Simulation summary

2H-CuCoO2 (temperature: 300, mass of: Co, mass: 27.0) was studied in Boltzmann equation in r²SCAN+U, with Co's mass set to 27, where its mean lattice thermal conductivity at 300 K by the Boltzmann equation in r2SCAN+U, with one element's mass changed equals 118.41 W/(m K), its lattice thermal conductivity in its best direction at 300 K by the Boltzmann equation in r2SCAN+U, with one element's mass changed equals 125.18 W/(m K), its lattice thermal conductivity in its worst direction at 300 K by the Boltzmann equation in r2SCAN+U, with one element's mass changed equals 104.86 W/(m K), its ratio of the best direction's lattice thermal conductivity to the worst's at 300 K by the Boltzmann equation in r2SCAN+U, with one element's mass changed equals 1.19, its mean lattice thermal conductivity with one isotope of each element at 300 K by the Boltzmann equation in r2SCAN+U, with one element's mass changed equals 120.88 W/(m K) and its mean width of the phonons, as a share of their frequency, at 300 K by the Boltzmann equation in r2SCAN+U, with one element's mass changed equals 1.43 %.